Simulation summary

rutile TiO₂/HfO₂ (101) superlattice, alternating 3 and 1 cation planes, zero stress, space group P21/c, ideal rutile axes | LDA (remark: not checked against measurements; the rutile cell can't hold a distortion that may lower it; functionals disagree on whether it's polar; undoped rutile TiO2 comes out much too soft) | ionic dipole moment per unit volume from formal charges: 0.0 μC cm⁻²
layered perovskite Sr₄Ti₃O₁₀ (Ruddlesden-Popper) with 2 La and 2 Na in place of Sr for every 2 formula units, lowest arrangement found, stress-free, space group Pc, the ideal Ruddlesden-Popper cell's axes a ≤ b | LDA (remark: not checked against measurements; the Ruddlesden-Popper cell can't hold tilts that may lower it; the cell is polar, so this may be a frozen ferroelectric's response; its symmetry isn't settled; includes local shifts around the defects) | ionic dipole moment per unit volume from formal charges: 4.7 μC cm⁻²
perovskite KTaO3, (110) film at -2% biaxial strain, space group Amm2, pseudocubic axes a ≤ b | PBEsol (remark: not checked against measurements; functionals disagree on whether it's polar; the cell is polar, so this may be a frozen ferroelectric's response; the soft mode is very sensitive to the pseudopotentials) | ionic dipole moment per unit volume from formal charges: 3.1 μC cm⁻²
perovskite CaTiO₃:Bi,Sc (4 Bi_Ca + 4 Sc_Ti per 8 f.u.), one SQS supercell, zero stress, Cc symmetry, a_pc ≤ b_pc ≤ c_pc | PBEsol (remark: not checked against measurements; the perovskite cell's tilts and polarity may come from its cation order; the cell is polar, so this may be a frozen ferroelectric's response; includes local shifts around the defects) | ionic dipole moment per unit volume from formal charges: 53.7 μC cm⁻²
KNbO₃ perovskite, (110) film, 0% epitaxial strain, R3m structure, pseudocubic cell with a ≤ b | LDA (remark: not checked against measurements; the cell is polar, so this may be a frozen ferroelectric's response; one mode may be slightly unstable) | ionic dipole moment per unit volume from formal charges: 19.8 μC cm⁻²
perovskite SrTiO₃:Ba,Zr (4 Ba_Sr + 4 Zr_Ti per 8 f.u.), single stress-free SQS cell, P1, axes a_pc ≤ b_pc ≤ c_pc | r²SCAN+rVV10 (remark: not checked against measurements; the cell is polar, so this may be a frozen ferroelectric's response; omits the quantum motion that keeps real SrTiO3 non-polar; includes local shifts around the defects) | ionic dipole moment per unit volume from formal charges: 13.0 μC cm⁻²
(Sc, V) co-doped rutile TiO₂ with 1 Sc and 1 V on Ti sites in 16 formula units, lowest-energy config. found, stress = 0, SG Cm, ideal rutile axes, a ≤ b | r²SCAN+rVV10 (remark: not checked against measurements; the cell is polar, so this may be a frozen ferroelectric's response; undoped rutile TiO2 comes out much too soft; includes local shifts around the defects) | ionic dipole moment per unit volume from formal charges: 6.9 μC cm⁻²
layered perovskite Sr₅Ti₄O₁₃ (Ruddlesden-Popper) with 1 La and 1 Na in place of Sr for every 2 formula units, lowest-energy arrangement found, stress-free, space group P1, axes of the ideal Ruddlesden-Popper cell with a ≤ b | r²SCAN+rVV10 (remark: not checked against measurements; functionals disagree on whether it's polar; the cell is polar, so this may be a frozen ferroelectric's response; includes local shifts around the defects) | ionic dipole moment per unit volume from formal charges: 6.2 μC cm⁻²